First-principles data

Task: estimate the r2SCAN+rVV10//rev-vdW-DF2 result for SiBr$_{2}$N(CH$_{3}$)$_{2}$* dissociating to N(CH$_{3}$)$_{2}$* + SiBr$_{2}$* on Si/Ti-terminated C54 TiSi$_{2}$(131) in the a < b < c axis convention (remark: the same calculation in rev-vdW-DF2 missed its lab check; a bond is so stretched that an adsorbate may be little more than its pieces; only an estimate, as no saddle converged; a reactant or product has no intact minimum; further bonds break past the saddle).
Answer: activation energy from the adsorbed reactant 0.88 eV

Q: What does LC-ωPBE-D3(BJ)/SMD//B3LYP-D4 give for the aqueous cleavage of the Ge-O bond of GeH(GeH3)2-OH (a cluster model of germanium) by acid hydrolysis with H3O⁺ (3 further explicit waters, etchant at 1 mol/L, associative path) (remark: this method missed its lab check; rough, as its top isn't a saddle)?
A: The Gibbs free energy barrier at 25 °C (largest rise from the reactants or any preceding minimum) is 27.1 kJ/mol and the common logarithm of the transition-state theory (TST) rate per bond per second in 1 molar etchant at 25 °C is 8.0.

Q: What does optB88-vdW//rev-vdW-DF2 give for CH$_{3}$OH* → CH$_{3}$* + OH* on Mo(321) precovered with 6.3 I atoms/nm² (1.11 nm² cell) (remark: the same calculation in rev-vdW-DF2 missed its lab check on clean surfaces' barriers; a structure isn't fully relaxed; the program warned about an electronic state)?
A: The activation energy from the adsorbed reactant is 1.33 eV, the E$_{TS}$ − E(separately adsorbed products) is 2.62 eV, the E$_{TS}$ relative to the gas-phase reactant is 0.55 eV and the difference in gas-referenced transition-state energy between the covered and clean surfaces (covered − clean) is 0.88 eV.

Q: What does HSE06 on r2SCAN geometries give for ZnSe:Al (F-43m, N_Al = 6.9×10²⁰ cm⁻³, 3.12% of Zn sites) (periodic array of neutral dopants, at the undoped r2SCAN lattice, no spin-orbit coupling) (remark: not checked against measurements; the sampled k-points may miss some valleys)?
A: The E$_{F}$ − E$_{CBM}$ is 1.201 eV.

Task: estimate the r2SCAN molecular dynamics result for a recoiling Si atom in Si2N2O (sinoite structure, axes c < b < a, bonded to 3 N and 1 O, 200-atom cell at 0 K, kicked along [0.4 -1 0.14], 32° from pointing at a bonded neighbour, on a line that passes 0.5 Å from the Si atom 3.0 Å ahead, one trajectory after a recoil of 61.6 eV).
Answer: number of nitrogen vacancies remaining 1, number of oxygen vacancies remaining 0.00, number of silicon vacancies remaining 0.00, final count of defect atoms (interstitials + shifted atoms + antisites) 6, number of atoms that replaced another atom of the same element 0.00 and distance between the initial and final positions of the primary knock-on atom (PKA) 1.5 Å

Q: What does rev-vdW-DF2 give for the surface reaction Cu(CH$_{3}$C(O)CHC(CH$_{2}$)O)(ad) → Cu(ad) + CH$_{3}$C(O)CHC(CH$_{2}$)O(ad) on Al/Cu-terminated η2-CuAl (001) in the b < c < a axis convention?
A: The Cu-O bond length in the transition state (breaking bond) is 3.33 Å, the ν‡ (magnitude of the imaginary frequency, fixed slab) is 40 cm⁻¹, the q$_{Bader}$(ads) at the TS is -2.06 e and the zero-point vibrational energy correction to the forward reaction barrier is 0.00 eV.

Task: estimate the PBEsol (partly with r2SCAN force constants) + T-matrix and Boltzmann transport result for a $\mathrm{C_{O}}$ center in rutile SnO$_{2}$ [#136] (charge -1, 1 unpaired electron, no free-carrier scattering, 1e20 defects/cm³, averaged over directions) (remark: the same calculation in r2SCAN missed its lab check on dopants that give free carriers; the defect's scattering is probably a little low; leaves out scattering by the defect's spin or reorientation).
Answer: κ$_{L}$ reduction at 300 K 10 % and Δ(1/κ) at 300 K 2.9 m K/kW

Q: What does rev-vdW-DF2 give for the reaction W((CH3)3CN)2(N(CH3)2)2(g) + 2 Zn(C2H5)2(g) → W(s) + 2 Zn(g) + 2 CH3C(CH2)CH3(g) + 4 C2H4(g) + 4 HCN(g) + 7 H2(g) (remark: this method missed its lab check, putting depositions too far uphill)?
A: The ΔE$_{elec}$ of reaction is 13.46 eV, the reaction Gibbs energy at 200 °C with all gaseous species at partial pressures of 1 bar is 0.97 eV, the reaction Gibbs energy at 300 °C with all gaseous species at partial pressures of 1 bar is -1.21 eV and the reaction Gibbs energy at 400 °C with all gaseous species at partial pressures of 1 bar is -3.39 eV.

Task: estimate the r2SCAN+rVV10 on rescaled r2SCAN geometries result for interstitial F in Nb [Im-3m] (under 1 bar each of HF and H2, if no compound forms) (remark: not checked against measurements).
Answer: base-10 logarithm of the solid solubility of fluorine at 100 °C in atoms per matrix atom -8.8, base-10 logarithm of the solid solubility of fluorine at 400 °C in atoms per matrix atom -6.6 and base-10 logarithm of the solid solubility of fluorine at 800 °C in atoms per matrix atom -5.5

Q: What does DD-RSH-CAM give for a $\mathrm{Pb_{Si}}$ center in HfSiO$_{4}$ [#141] (remark: this charge state isn't settled)?
A: The shortest Pb–O bond length, q = +4 is 1.94 Å, the off-center displacement of Pb (charge state +4) is 1.62 Å, the shortest Pb–O bond length, q = +3 is 1.91 Å, the off-center displacement of Pb (charge state +3) is 1.36 Å, the shortest Pb–O bond length, q = 0 is 1.92 Å and the off-center displacement of Pb (charge state 0) is 0.12 Å.

Q: What does RPBE give for interstitial B at the coincidence interface of Al-terminated θ-CuAl2(001) with Ti(0001) (one solute atom per 1.08 nm², matched at 3:15 surface cells, rotated by 15°, Ti strained by 0.1% and -3.6%) (remark: the same calculation in r2SCAN missed its lab check; an idealized interface, with no sites tried inside the Ti; the partner has distorted; may depend strongly on the coverage; the interface was relaxed in a higher electronic state; a lower, rearranged form isn't counted; the conductor would break within itself first; the fracture surfaces are metastable)?
A: The ΔW$_{sep}$ per solute atom (Rice-Wang), solute on the Ti fracture surface, negative for embrittlement is 0.38 eV.

Task: estimate the LAK with a full core hole on r2SCAN geometries result for an O atom (neighbours In at 2.07 Å (which has 6 O), In at 2.13 Å (6 O), In at 2.15 Å (6 O)) in a-In–Ga–Zn–O with cation ratio In:Ga:Zn = 3:1:2 (defect-free, quenched sample 5, 1 eV broadening, energy scale calibrated to ZnO's measured peak) (remark: not checked against measurements; a learned potential made the glass).
Answer: O K-edge XAS peak cross-section (1st of 3 peaks) 0.97 Mb, maximum cross-section σ$_{max}$ of O K-edge absorption peak 2 of 3 0.68 Mb and O K-edge absorption cross section at the 3rd of 3 peaks 0.69 Mb